crystal & symmetry & theory & remark & magnetic moment [μB/atom] \\
\hline
InLaO3 & #148 & DFT-HSE06 & - & 0.00 \\
B4O6Tl & #148 & DFT-r2SCAN & - & 0.00 \\
GdCuHg6Zn8Se8S8 & Cm & r²SCAN+rVV10 & the magnetic order is undecided & 0.22 \\
CNS2F5 & P-1 & r²SCAN+rVV10 & - & 0.00 \\
B6Be4O13 & #217 & r²SCANh & - & 0.00 \\
AlAu2Hf & #225 & DFT-PBEsol & - & 0.00 \\
Co12Cu2Fe15Ga3 & #166 & DFT-r2SCAN & - & 2.07 \\
GaN3Ra3 & #176 & DFT-r2SCAN & - & 0.00 \\
CaCs2H4 & #139 & r²SCAN+rVV10 & - & 0.00 \\
Ba2CaH6 & #64 & DFT-r2SCAN & - & 0.00 \\
ORbSeTeZr2 & #123 & r²SCAN+rVV10 & - & 0.00 \\
Cs2Ge2O7Si & #15 & r²SCAN+rVV10 & - & 0.00 \\